Calculated properties

| Formula | Case | Method | Remark | Initial-state O 1s binding energy relative to the average for oxygen in the defect-free film [eV] | O 1s BE shift (initial state only, same atom, defective minus pristine) [eV] |
|---|---|---|---|---|---|
| non-crystalline In-Zn oxide of metal composition In:Zn = 5:1 | O atom (bonded to 2 In and 1 Zn; to 3 In and 1 Zn without the defect; 2.89 Å from the defect) at an O vacancy holding two H (charge 0; as two H on metals; the missing O was bonded to 2 In and 1 Zn; nearest metals Zn at 2.0 Å, In at 2.2 Å, In at 2.5 Å, Zn at 2.7 Å and In at 3.5 Å) | r2SCAN | not checked against measurements; a learned potential made the glass; includes a lasting rearrangement of the glass; with the core hole its sign may differ | -0.60 | -0.42 |
| amorphous In-Ga-Zn oxide (In:Ga:Zn = 2:1:3) | O atom (neighbours Zn at 1.90 Å (which has 4 O), Ga at 1.92 Å (4 O), Zn at 1.96 Å (4 O), In at 2.27 Å (6 O); 2.8 Å from the defect) at an O vacancy (charge +2; the missing O was bonded to 2 In and 1 Zn; nearest metals Zn at 2.4 Å, Zn at 2.6 Å, In at 2.7 Å, In at 3.0 Å and In at 3.1 Å) | r2SCAN | not checked against measurements; a learned potential made the glass; without the cell's charged background, about 0.2 eV higher per unit of positive charge; with the core hole its sign may differ | 0.57 | 0.36 |
| amorphous 1:3:2 indium-gallium-zinc oxide | O atom (bonded to 1 In, 1 Ga and 1 Zn; 3.52 Å from the defect) at an O vacancy holding one H (charge +1; as H on metal; the missing O was bonded to 2 Ga and 1 Zn; nearest metals Ga at 1.8 Å, Ga at 1.9 Å, Zn at 2.2 Å, Ga at 2.9 Å and Zn at 3.4 Å) | r2SCAN | not checked against measurements; a learned potential made the glass; without the cell's charged background, about 0.2 eV higher per unit of positive charge; with the core hole its sign may differ | -0.46 | 0.00 |
| amorphous In-Zn oxide (In:Zn = 1:2) | O atom (bonded to 1 In and 3 Zn; 3.34 Å from the defect) at an O vacancy (charge 0; the missing O was bonded to 1 In and 3 Zn; nearest metals Zn at 1.5 Å, Zn at 1.7 Å, Zn at 1.8 Å, In at 2.8 Å and In at 2.9 Å) | r2SCAN | not checked against measurements; a learned potential made the glass; with the core hole its sign may differ | 0.26 | -0.17 |
| amorphous 3:1:1 indium-gallium-zinc oxide | O atom (bonded to 3 In; 3.32 Å from the defect) at an O vacancy (charge +2; the missing O was bonded to 2 In and 1 Ga; nearest metals Ga at 2.1 Å, In at 2.2 Å, In at 2.3 Å, In at 3.2 Å and Zn at 3.3 Å) | r2SCAN | not checked against measurements; a learned potential made the glass; includes a lasting rearrangement of the glass; without the cell's charged background, about 0.2 eV higher per unit of positive charge; with the core hole its sign may differ | 0.34 | 0.25 |
| non-crystalline In-Zn oxide of metal composition In:Zn = 2:1 | O atom (neighbours In at 2.11 Å (which has 5 O), In at 2.15 Å (6 O), In at 2.26 Å (6 O); 2.81 Å from the defect) at an O vacancy with one H 2.5 Å away (charge -1; as H on metal; the missing O was bonded to 4 In; the metals nearest to the vacant site are In at 1.6 Å, In at 1.9 Å, In at 2.4 Å, In at 2.6 Å and Zn at 3.6 Å) | r2SCAN | not checked against measurements; a learned potential made the glass; it may ionize in a larger cell; metals trap two of the electrons, and in HSE06 such forms are almost never as stable as charge +1; without the cell's charged background, about 0.2 eV higher per unit of positive charge; with the core hole its sign may differ | -0.55 | -0.64 |
| amorphous 1:1:4 indium-gallium-zinc oxide | O atom (bonded to 1 Ga and 2 Zn; 3.57 Å from the defect) at an O vacancy (charge +2; the missing O was bonded to 4 Zn; nearest metals Zn at 1.9 Å, Zn at 2.0 Å, Zn at 2.2 Å, Zn at 2.5 Å and Zn at 3.4 Å) | r2SCAN | not checked against measurements; a learned potential made the glass; includes a lasting rearrangement of the glass; without the cell's charged background, about 0.2 eV higher per unit of positive charge; with the core hole its sign may differ | 0.03 | -0.14 |
| amorphous 5:1:6 indium-gallium-zinc oxide | O atom (bonded to 3 In; to 4 In without the defect; 2.95 Å from the defect) at interstitial H (charge -1; as H on metal; nearest metals In at 1.8 Å, In at 1.9 Å, In at 2.8 Å, Ga at 3.1 Å and In at 3.5 Å) | r2SCAN | not checked against measurements; a learned potential made the glass; usually not the lowest form at this charge; includes a lasting rearrangement of the glass; without the cell's charged background, about 0.2 eV higher per unit of positive charge; with the core hole its sign may differ | -0.55 | -0.42 |
| non-crystalline Ga-Zn oxide of metal composition Ga:Zn = 2:1 | O atom (bonded to 1 Ga and 3 Zn; 2.44 Å from the defect) at an O vacancy holding two H (charge +2; as one H on metal and a hydroxyl; the missing O was bonded to 2 Ga and 1 Zn; nearest metals Ga at 1.7 Å, Zn at 2.0 Å, Ga at 2.5 Å, Zn at 2.9 Å and Ga at 3.1 Å) | r2SCAN | not checked against measurements; a learned potential made the glass; includes a lasting rearrangement of the glass; without the cell's charged background, about 0.2 eV higher per unit of positive charge; with the core hole its sign may differ | 0.44 | 0.38 |
| non-crystalline In-Ga oxide of metal composition In:Ga = 3:1 | O atom (bonded to 1 In and 2 Ga; 2.90 Å from the defect) at an O vacancy holding one H (charge +1; as H on metal; the missing O was bonded to 2 In and 2 Ga; nearest metals Ga at 1.9 Å, In at 2.3 Å, Ga at 2.4 Å, In at 2.5 Å and Ga at 3.4 Å) | r2SCAN | not checked against measurements; a learned potential made the glass; the structure isn't a minimum in HSE06; includes a lasting rearrangement of the glass; without the cell's charged background, about 0.2 eV higher per unit of positive charge; with the core hole its sign may differ | 0.00 | -0.09 |
| amorphous 2:1:2 indium-gallium-zinc oxide | O atom (bonded to 1 In and 3 Zn; 2.31 Å from the defect) at an O vacancy (charge 0; the missing O was bonded to 1 Ga and 3 Zn; nearest metals Zn at 1.2 Å, Ga at 1.9 Å, Zn at 2.3 Å, Zn at 2.6 Å and Zn at 3.6 Å) | r2SCAN | not checked against measurements; a learned potential made the glass; with the core hole its sign may differ | 0.12 | 0.31 |
| amorphous 10:1:1 indium-gallium-zinc oxide | O atom (bonded to 1 In, 1 Ga and 1 Zn; to 2 In, 1 Ga and 1 Zn without the defect; 2.86 Å from the defect) at interstitial H (charge -1; as a hydroxyl; nearest metals Ga at 2.7 Å, Zn at 2.7 Å, In at 2.8 Å, In at 3.0 Å and In at 3.2 Å) | r2SCAN | not checked against measurements; a learned potential made the glass; it may ionize in a larger cell; metals trap two of the electrons, and in HSE06 such forms are almost never as stable as charge +1; includes a lasting rearrangement of the glass; without the cell's charged background, about 0.2 eV higher per unit of positive charge; with the core hole its sign may differ | -0.43 | -0.88 |
| amorphous 2:1:1 indium-gallium-zinc oxide | O atom (bonded to 2 In and 2 Zn; 2.58 Å from the defect) at an O vacancy holding one H (charge -1; as H on metal; the missing O was bonded to 3 In and 1 Zn; nearest metals In at 1.8 Å, In at 2.1 Å, Zn at 2.2 Å, In at 2.3 Å and Ga at 3.2 Å) | r2SCAN | not checked against measurements; a learned potential made the glass; it may ionize in a larger cell; metals trap two of the electrons, and in HSE06 such forms are almost never as stable as charge +1; without the cell's charged background, about 0.2 eV higher per unit of positive charge; with the core hole its sign may differ | -0.58 | -0.12 |
| non-crystalline In-Ga oxide of metal composition In:Ga = 1:5 | O atom (bonded to 3 Ga; 3.18 Å from the defect) at an O vacancy (charge 0; the missing O was bonded to 3 Ga; nearest metals Ga at 1.4 Å, Ga at 1.7 Å, Ga at 2.1 Å, Ga at 3.1 Å and Ga at 3.6 Å) | r2SCAN | not checked against measurements; a learned potential made the glass; with the core hole its sign may differ | -0.23 | -0.22 |
| amorphous Ga-Zn oxide (Ga:Zn = 1:5) | O atom (bonded to 4 Zn; 3.28 Å from the defect) at an O vacancy (charge +2; the missing O was bonded to 1 Ga and 3 Zn; nearest metals Ga at 2.0 Å, Zn at 2.1 Å, Zn at 2.6 Å, Zn at 2.7 Å and Ga at 3.2 Å) | r2SCAN | not checked against measurements; a learned potential made the glass; without the cell's charged background, about 0.2 eV higher per unit of positive charge; with the core hole its sign may differ | -0.08 | -0.01 |
| amorphous 4:1:1 indium-gallium-zinc oxide | O atom (bonded to 1 In, 1 Ga and 1 Zn; 3.76 Å from the defect) at an O vacancy (charge +2; the missing O was bonded to 2 In, 1 Ga and 1 Zn; nearest metals Zn at 2.2 Å, Ga at 2.3 Å, In at 2.5 Å, In at 2.5 Å and Ga at 3.2 Å) | r2SCAN | not checked against measurements; a learned potential made the glass; includes a lasting rearrangement of the glass; without the cell's charged background, about 0.2 eV higher per unit of positive charge; with the core hole its sign may differ | -0.28 | -0.12 |
| amorphous 1:3:6 indium-gallium-zinc oxide | O atom (bonded to 1 In, 1 Ga and 1 Zn; 3.47 Å from the defect) at an O vacancy (charge +2; the missing O was bonded to 1 In and 3 Zn; nearest metals Zn at 2.2 Å, Zn at 2.2 Å, Zn at 2.3 Å, In at 2.4 Å and Zn at 3.0 Å) | r2SCAN | not checked against measurements; a learned potential made the glass; includes a lasting rearrangement of the glass; without the cell's charged background, about 0.2 eV higher per unit of positive charge; with the core hole its sign may differ | -0.29 | 0.02 |
| non-crystalline In-Ga oxide of metal composition In:Ga = 1:2 | O atom (bonded to 2 In and 1 Ga; 3.93 Å from the defect) at interstitial H (charge +1; as a hydroxyl; nearest metals Ga at 2.4 Å, In at 2.6 Å, Ga at 3.1 Å, Ga at 3.2 Å and In at 3.2 Å) | r2SCAN | not checked against measurements; a learned potential made the glass; includes a lasting rearrangement of the glass; without the cell's charged background, about 0.2 eV higher per unit of positive charge; with the core hole its sign may differ | 0.48 | 0.24 |
| amorphous 1:1:2 indium-gallium-zinc oxide | O atom (bonded to 2 Ga and 1 Zn; 1.67 Å from the defect) at interstitial H (charge -1; as a hydroxyl; nearest metals Zn at 2.4 Å, Zn at 2.5 Å, Zn at 2.5 Å, Ga at 2.5 Å and Zn at 2.9 Å) | r2SCAN | not checked against measurements; a learned potential made the glass; it may ionize in a larger cell; metals trap two of the electrons, and in HSE06 such forms are almost never as stable as charge +1; without the cell's charged background, about 0.2 eV higher per unit of positive charge; with the core hole its sign may differ | 0.61 | 0.47 |
| amorphous In-Ga-Zn oxide (In:Ga:Zn = 2:3:1) | O atom (of a hydroxyl; neighbours In at 2.20 Å (which has 6 O), In at 2.22 Å (6 O); H at 0.974 Å; 0.97 Å from the defect) at interstitial H (charge +1; as a hydroxyl; nearest metals Ga at 2.6 Å, In at 2.7 Å, In at 2.7 Å, Zn at 3.2 Å and Ga at 3.2 Å) | r2SCAN | not checked against measurements; a learned potential made the glass; includes a lasting rearrangement of the glass; without the cell's charged background, about 0.2 eV higher per unit of positive charge; with the core hole its sign may differ | 0.33 | 0.51 |
| non-crystalline In-Zn oxide of metal composition In:Zn = 1:5 | O atom (bonded to 1 In and 3 Zn; 3.97 Å from the defect) at interstitial H (charge -1; as a hydroxyl; nearest metals Zn at 2.4 Å, Zn at 2.4 Å, In at 2.6 Å, Zn at 2.7 Å and In at 2.9 Å) | r2SCAN | not checked against measurements; a learned potential made the glass; it may ionize in a larger cell; metals trap two of the electrons, and in HSE06 such forms are almost never as stable as charge +1; without the cell's charged background, about 0.2 eV higher per unit of positive charge; with the core hole its sign may differ | 0.04 | 0.09 |
| amorphous 5:1:3 indium-gallium-zinc oxide | O atom (bonded to 1 In, 1 Ga and 2 Zn; 2.88 Å from the defect) at interstitial H (charge -1; as H on metal; nearest metals In at 1.8 Å, In at 2.0 Å, Zn at 2.5 Å, Zn at 2.7 Å and In at 2.9 Å) | r2SCAN | not checked against measurements; a learned potential made the glass; usually not the lowest form at this charge; without the cell's charged background, about 0.2 eV higher per unit of positive charge; with the core hole its sign may differ | -0.06 | -0.08 |
| non-crystalline In-Zn oxide of metal composition In:Zn = 1:3 | O atom (bonded to 1 In and 3 Zn; 3.41 Å from the defect) at interstitial H (charge -1; as H on metal; nearest metals Zn at 1.6 Å, Zn at 1.9 Å, In at 2.2 Å, Zn at 3.0 Å and Zn at 3.1 Å) | r2SCAN | not checked against measurements; a learned potential made the glass; usually not the lowest form at this charge; without the cell's charged background, about 0.2 eV higher per unit of positive charge; with the core hole its sign may differ | 0.21 | 0.03 |
| non-crystalline Ga-Zn oxide of metal composition Ga:Zn = 5:1 | O atom (bonded to 3 Ga; 3.28 Å from the defect) at an O vacancy (charge 0; the missing O was bonded to 3 Ga; nearest metals Ga at 1.5 Å, Ga at 1.5 Å, Ga at 2.0 Å, Ga at 3.2 Å and Zn at 3.3 Å) | r2SCAN | not checked against measurements; a learned potential made the glass; with the core hole its sign may differ | 0.42 | -0.32 |
| amorphous 3:2:1 indium-gallium-zinc oxide | O atom (bonded to 1 In, 1 Ga and 2 Zn; 2.44 Å from the defect) at an O vacancy (charge +2; the missing O was bonded to 1 In and 2 Ga; nearest metals In at 2.3 Å, Ga at 2.3 Å, Ga at 2.4 Å, In at 2.9 Å and In at 3.4 Å) | r2SCAN | not checked against measurements; a learned potential made the glass; includes a lasting rearrangement of the glass; without the cell's charged background, about 0.2 eV higher per unit of positive charge; with the core hole its sign may differ | 0.44 | 0.23 |
| amorphous Ga-Zn oxide (Ga:Zn = 1:1) | O atom (bonded to 3 Ga and 1 Zn; to 3 Ga without the defect; 3.98 Å from the defect) at an O vacancy (charge +2; the missing O was bonded to 4 Zn; nearest metals Zn at 2.3 Å, Zn at 2.5 Å, Zn at 2.7 Å, Zn at 2.7 Å and Ga at 3.3 Å) | r2SCAN | not checked against measurements; a learned potential made the glass; without the cell's charged background, about 0.2 eV higher per unit of positive charge; with the core hole its sign may differ | 0.84 | 0.52 |
| amorphous In-Ga oxide (In:Ga = 1:1) | O atom (bonded to 2 In and 1 Ga; 3.40 Å from the defect) at interstitial H (charge -1; as H on metal; nearest metals Ga at 1.5 Å, In at 2.3 Å, Ga at 3.2 Å, In at 3.3 Å and Ga at 3.3 Å) | r2SCAN | not checked against measurements; a learned potential made the glass; usually not the lowest form at this charge; without the cell's charged background, about 0.2 eV higher per unit of positive charge; with the core hole its sign may differ | -0.41 | -0.08 |
| amorphous 3:1:2 indium-gallium-zinc oxide | O atom (bonded to 2 In and 2 Zn; 2.91 Å from the defect) at an O vacancy with one H 4.4 Å away (charge -1; as H on metal; the missing O was bonded to 3 In; the metals nearest to the vacant site are In at 1.5 Å, In at 2.2 Å, Ga at 2.5 Å, In at 2.7 Å and In at 3.5 Å) | r2SCAN | not checked against measurements; a learned potential made the glass; it may ionize in a larger cell; metals trap two of the electrons, and in HSE06 such forms are almost never as stable as charge +1; includes a lasting rearrangement of the glass; without the cell's charged background, about 0.2 eV higher per unit of positive charge; with the core hole its sign may differ | 0.06 | -0.01 |
| non-crystalline In-Zn oxide of metal composition In:Zn = 1:1 | O atom (bonded to 2 In and 2 Zn; 3.07 Å from the defect) at interstitial H (charge -1; as a hydroxyl; nearest metals Zn at 2.5 Å, Zn at 2.7 Å, In at 2.8 Å, In at 2.8 Å and In at 3.0 Å) | r2SCAN | not checked against measurements; a learned potential made the glass; it may ionize in a larger cell; metals trap two of the electrons, and in HSE06 such forms are almost never as stable as charge +1; without the cell's charged background, about 0.2 eV higher per unit of positive charge; with the core hole its sign may differ | -0.21 | -0.13 |
| amorphous Ga2O3 | O atom (bonded to 3 Ga; 3.58 Å from the defect) at an O vacancy (charge +2; the missing O was bonded to 3 Ga; nearest metals Ga at 1.7 Å, Ga at 2.1 Å, Ga at 2.8 Å, Ga at 3.1 Å and Ga at 3.6 Å) | r2SCAN | not checked against measurements; a learned potential made the glass; includes a lasting rearrangement of the glass; without the cell's charged background, about 0.2 eV higher per unit of positive charge; with the core hole its sign may differ | 0.43 | 0.39 |
| non-crystalline In-Ga oxide of metal composition In:Ga = 2:1 | O atom (of a hydroxyl; neighbours Ga at 1.95 Å (which has 4 O), In at 2.33 Å (6 O), In at 2.34 Å (6 O); H at 0.978 Å; 0.98 Å from the defect) at an O vacancy holding two H (charge +2; as one H on metal and a hydroxyl; the missing O was bonded to 4 In; nearest metals In at 2.1 Å, In at 2.2 Å, In at 2.5 Å, In at 2.6 Å and Ga at 3.6 Å) | r2SCAN | not checked against measurements; a learned potential made the glass; without the cell's charged background, about 0.2 eV higher per unit of positive charge; with the core hole its sign may differ | 1.15 | 1.69 |